First-principles data

formula  space group  method  formation energy [eV per atom]
TaIrZn2  I-4m2  PBEsol  -0.27